{"compound": "lone Cl ad-atom on Al(110)", "method": "r²SCAN+rVV10", "remark": "not checked against measurements", "atomic adsorption energy with respect to the isolated atom (negative means binding) [eV]": -4.023}
{"compound": "a single Zr adatom on bare β-Mo2N(001)", "method": "rev-vdW-DF2", "remark": "the same calculation in r2SCAN+rVV10 missed its lab check on metal adatoms", "atomic adsorption energy with respect to the isolated atom (negative means binding) [eV]": -5.796}
{"compound": "V/Cl/Si(100)-(2×1) (single V adatom, one Cl per dimer atom)", "method": "r²SCAN+rVV10", "remark": "this method missed its lab check on metal adatoms; a lower site may have been missed; the adatom is metastable, as it's lower once it enters or rearranges the surface; may depend on the cell and k-mesh", "atomic adsorption energy with respect to the isolated atom (negative means binding) [eV]": -3.320}
{"compound": "single Zn adatom on monolayer MoTe2", "method": "GGA-PBEsol", "remark": "the same calculation in r2SCAN+rVV10 missed its lab check on metal adatoms", "atomic adsorption energy with respect to the isolated atom (negative means binding) [eV]": -0.208}
{"compound": "single tungsten adatom on copper (110) subjected to 1.5% in-plane biaxial compression", "method": "RPBE", "remark": "the same calculation in r2SCAN+rVV10 missed its lab check on metal adatoms; the adatom is metastable, as it's lower once it enters or rearranges the surface; the adatom is partly embedded, or the surface buckles under it", "atomic adsorption energy with respect to the isolated atom (negative means binding) [eV]": -3.757}
{"compound": "individual nitrogen adatom on the surface of monolayer 1T-ZrS2", "method": "r²SCAN+rVV10", "remark": "not checked against measurements; the adatom is metastable, as it's lower once it enters or rearranges the surface", "atomic adsorption energy with respect to the isolated atom (negative means binding) [eV]": -1.840}
{"compound": "single Si adatom on clean α-Al2O3(0001)", "method": "r²SCAN+rVV10", "remark": "not checked against measurements", "atomic adsorption energy with respect to the isolated atom (negative means binding) [eV]": -2.462}
{"compound": "lone Os ad-atom on Ir(111)", "method": "GGA-PBEsol", "remark": "the same calculation in r2SCAN+rVV10 missed its lab check on metal adatoms; functionals disagree on its spin", "atomic adsorption energy with respect to the isolated atom (negative means binding) [eV]": -6.525}
{"compound": "adsorbed Cu monomer on C-modified Pt(111) (¼ ML C)", "method": "GGA-PBEsol", "remark": "the same calculation in r2SCAN+rVV10 missed its lab check on metal adatoms; the added element's arrangement is assumed", "atomic adsorption energy with respect to the isolated atom (negative means binding) [eV]": -3.484}
{"compound": "individual tungsten adatom on a two-monolayer pseudomorphic rhenium film on Ru(0001)", "method": "GGA-PBEsol", "remark": "the same calculation in r2SCAN+rVV10 missed its lab check on metal adatoms; the added element's arrangement is assumed", "atomic adsorption energy with respect to the isolated atom (negative means binding) [eV]": -7.096}
{"compound": "single O atom adsorbed on clean GaAs(110)", "method": "HSE06+D3(BJ)//r²SCAN+rVV10", "remark": "not checked against measurements", "atomic adsorption energy with respect to the isolated atom (negative means binding) [eV]": -4.147}
{"compound": "a single W adatom on Ag(110)", "method": "r²SCAN+rVV10", "remark": "this method missed its lab check on metal adatoms; the adatom is metastable, as it's lower once it enters or rearranges the surface", "atomic adsorption energy with respect to the isolated atom (negative means binding) [eV]": -3.106}
{"compound": "a single Au adatom on monolayer WS2", "method": "r²SCAN+rVV10", "remark": "this method missed its lab check on metal adatoms", "atomic adsorption energy with respect to the isolated atom (negative means binding) [eV]": -0.964}
{"compound": "isolated Ir adatom on monolayer MoS2 under 1.5% biaxial tensile strain", "method": "GGA-PBEsol", "remark": "the same calculation in r2SCAN+rVV10 missed its lab check on metal adatoms", "atomic adsorption energy with respect to the isolated atom (negative means binding) [eV]": -4.171}
{"compound": "single Ag atom adsorbed on clean MgO(100)", "method": "r²SCAN+rVV10", "remark": "this method missed its lab check on metal adatoms", "atomic adsorption energy with respect to the isolated atom (negative means binding) [eV]": -0.753}
{"compound": "single P atom adsorbed on monolayer hexagonal BN", "method": "HSE06+D3(BJ)//r²SCAN+rVV10", "remark": "not checked against measurements; functionals disagree on its spin", "atomic adsorption energy with respect to the isolated atom (negative means binding) [eV]": -0.171}
{"compound": "isolated W adatom on Au(111) under 3% biaxial tensile strain", "method": "GGA-PBEsol", "remark": "the same calculation in r2SCAN+rVV10 missed its lab check on metal adatoms; the adatom is metastable, as it's lower once it enters or rearranges the surface", "atomic adsorption energy with respect to the isolated atom (negative means binding) [eV]": -4.117}
{"compound": "single In adatom on NH-covered TiN(111) (θ_NH = 1 ML, occupying the next N layer's sites)", "method": "r²SCAN+rVV10", "remark": "this method missed its lab check on metal adatoms; an idealized termination", "atomic adsorption energy with respect to the isolated atom (negative means binding) [eV]": -2.007}
{"compound": "lone Co ad-atom on Rh(110)", "method": "r²SCAN+rVV10", "remark": "this method missed its lab check on metal adatoms; the slab's magnetism may be an artefact", "atomic adsorption energy with respect to the isolated atom (negative means binding) [eV]": -4.551}
{"compound": "lone Ru adatom on bare anatase TiO2(101)", "method": "GGA-PBEsol", "remark": "the same calculation in r2SCAN+rVV10 missed its lab check on metal adatoms; it lies within the top layers, so is no ordinary adatom", "atomic adsorption energy with respect to the isolated atom (negative means binding) [eV]": -4.466}
{"compound": "a single Sb adatom on monolayer MoSe2", "method": "GGA-PBEsol", "remark": "not checked against measurements; a closer site of lower spin may have been missed", "atomic adsorption energy with respect to the isolated atom (negative means binding) [eV]": -0.331}
{"compound": "single Pt atom adsorbed on the bare (-111) surface of monoclinic ZrO2", "method": "r²SCAN+rVV10", "remark": "this method missed its lab check on metal adatoms; the adatom is metastable, as it's lower once it enters or rearranges the surface", "atomic adsorption energy with respect to the isolated atom (negative means binding) [eV]": -3.258}
{"compound": "lone Na ad-atom on Ni(111)", "method": "r²SCAN+rVV10", "remark": "this method missed its lab check on metal adatoms", "atomic adsorption energy with respect to the isolated atom (negative means binding) [eV]": -2.380}
{"compound": "single Os atom adsorbed on graphene", "method": "GGA-PBEsol", "remark": "the same calculation in r2SCAN+rVV10 missed its lab check on metal adatoms", "atomic adsorption energy with respect to the isolated atom (negative means binding) [eV]": -1.749}